We ran r2SCAN+rVV10 on C$_{13}$H$_{12}$F$_{3}$IN$_{2}$ (space group P$\bar{1}$) and found that its electron mass (at 2° from [01−1]) is 4.9 m_e, its electron mass (at 10° from [111]) is 27 m_e and its electron mass (at 13° from the normal to the bc plane) is 45 m_e. When CsSn (space group I4$_{1}$/acd) is calculated with r2SCAN, the electron mass (in the ab plane) is 0.43 m_e and the electron mass (along c) is 0.38 m_e. We ran r2SCAN on Li4PaSe4 (space group C2/m) and found that its electron mass (along b) is 2.9 m_e. We ran r2SCAN+U on 8H hexagonal perovskite Ba$_{2}$CrTaO$_{6}$ and found that its electron mass (in the ab plane) is 0.93 m_e.